| Formula | Space group | Functional | Result |
|---|---|---|---|
| hexagonal GaNiSm₃S₇ | #173 | DFT-r2SCAN | zz component of the Ni electric-field-gradient tensor in its principal axis system 1.07 ×10²¹ V/m²; electric field gradient asymmetry η at the nickel nucleus 0.00; magnitude of C_Q(Ni) 4.21 MHz; position of the highest-frequency peak in the nickel NQR spectrum 2.10 MHz; zz component of the Ga electric-field-gradient tensor in its principal axis system -0.21 ×10²¹ V/m²; electric field gradient asymmetry η at the gallium nucleus 0.00 |
| Na4LiBi5 | P4/mmm | r2SCAN+rVV10 | zz component of the Li electric-field-gradient tensor in its principal axis system -0.01 ×10²¹ V/m² |
| Cu5Al2 | Cccm | DFT-r2SCAN | zz component of the Al electric-field-gradient tensor in its principal axis system -1.72 ×10²¹ V/m²; electric field gradient asymmetry η at the aluminum nucleus 0.67; magnitude of C_Q(Al) 6.10 MHz; position of the highest-frequency peak in the aluminum NQR spectrum 1.70 MHz |
| C6H8I4N4Pb | C2/c | r2SCAN+rVV10 | zz component of the Pb electric-field-gradient tensor in its principal axis system 3.56 ×10²¹ V/m²; electric field gradient asymmetry η at the lead nucleus 0.38 |
| rhombohedral SnNaS₂ | #166 | DFT-r2SCAN | zz component of the S electric-field-gradient tensor in its principal axis system 0.20 ×10²¹ V/m²; electric field gradient asymmetry η at the sulfur nucleus 0.00; magnitude of C_Q(S) 0.334 MHz; position of the highest-frequency peak in the sulfur NQR spectrum 0.167 MHz |
| Mn2GaN | P63/mmc | DFT-r2SCAN | zz component of the Mn electric-field-gradient tensor in its principal axis system -0.81 ×10²¹ V/m²; electric field gradient asymmetry η at the manganese nucleus 0.86; magnitude of C_Q(Mn) 6.44 MHz; position of the highest-frequency peak in the manganese NQR spectrum 1.74 MHz; zz component of the Ga electric-field-gradient tensor in its principal axis system -11.4 ×10²¹ V/m²; electric field gradient asymmetry η at the gallium nucleus 0.24 |
| RhAu2Zn4 | I4/mmm | DFT-r2SCAN | zz component of the Zn electric-field-gradient tensor in its principal axis system 5.41 ×10²¹ V/m²; electric field gradient asymmetry η at the zinc nucleus 0.70; magnitude of C_Q(Zn) 16.0 MHz; position of the highest-frequency peak in the zinc NQR spectrum 4.44 MHz |
| tetragonal BiNi₂Ho₅ | #140 | DFT-r2SCAN | zz component of the Ni electric-field-gradient tensor in its principal axis system -2.83 ×10²¹ V/m²; electric field gradient asymmetry η at the nickel nucleus 0.97; magnitude of C_Q(Ni) 11.1 MHz; position of the highest-frequency peak in the nickel NQR spectrum 6.33 MHz; zz component of the Bi electric-field-gradient tensor in its principal axis system 1.68 ×10²¹ V/m²; electric field gradient asymmetry η at the bismuth nucleus 0.00 |